Computed values

formula	system	method	remark	free-surface segregation energy from a substitutional site in bulk NiAl (negative if bound) (solute on the Ta fracture surface) [eV]
tungsten substituting for aluminum at the coincidence interface of NiAl(110) with body-centered cubic tantalum (110)	one solute atom per 0.70 nm², matched at 2:3 surface cells, rotated by 0°, Ta strained by 0.1% and 0.1%	r2SCAN meta-GGA	not checked against measurements; an idealized interface, with no sites tried inside the Ta; the conductor would break within itself first	2.06